Computed values

* C₂H₂* dissociation to 2 CH* on Ir(111) pre-covered with 16.5 Si atoms/nm², 1.03 nm² surface supercell: RPBE//rev-vdW-DF2 (remark: the layer has a lower arrangement that the search missed; the surface itself rearranges; the layer is metastable) transition-state energy referenced to the vapour-phase reactant -0.73 eV